Simulation summary

When lithium lead fluoride (Li2PbF6) [P321] is calculated with r2SCAN meta-GGA, the formation energy is -2.60 eV per atom.
When Rh4NiCu [P3m1] (-2.4% uniaxial strain along [0001], other dimensions held) is calculated with DFT (PBEsol), the net magnetic moment is 0.23 μB per atom.
When manganese ruthenium germanide (MnRuGe) [P63/mmc] is calculated with r2SCAN meta-GGA (remark: doubtful), the formation energy is -0.25 eV per atom.
When tungsten molybdenum carbide (WMo4C3) [I4/mcm] is calculated with r2SCAN meta-GGA, the volume is 11.7 Å³ per atom.